First-principles data

[PBEsol] CaAlF6 (#225), ε_[111] = -0.75%, uniaxial: V/N = 16 Å³ per atom
[mBEEF] V2CSb (#194): calculated band gap = 0.0 eV
[HSE06] A15 Cr: average DOS within approximately ±0.4 eV of the Fermi level = 0.361 states/eV per atom
[PBEsol] BaSrIrGa (R3m): V/N = 34 Å³ per atom
[HSE06] Ge3Al5 (#65) (remark: doubtful: it relaxed to a cell whose proportions differ from the given one's by over 8%): V/N = 17 Å³ per atom
[PBEsol] CuNiH3 (#221): V/N = 6 Å³ per atom
[HSE03] CoRh3O8 (R-3m): calculated band gap = 0.0 eV
[r2SCAN] TiSiO4 (#20) (remark: doubtful): harmonic average of the effective mass of holes over crystal directions = 1.651 m_0
[optPBE-vdW] CaPdCu (#74): average DOS within approximately ±0.2 eV of the Fermi level = 0.304 states/eV per atom
[r²SCANh] TlPbGaCl6 (P3): calculated lowest direct bandgap = 4.516 eV
[MACE-MPA-0 (machine-learned potential)] BaBi2O4 (#63): minimum optical phonon frequency ω_min at the Γ point (imaginary modes negative) = -133.6 1/cm
[r²SCAN+D3(BJ)] Ca3Sb2S4Te2 (R-3m), +1.5% biaxial strain in the (0001) plane, other dimensions held: minimum optical phonon frequency ω_min at the Γ point (imaginary modes negative) = 23.10 1/cm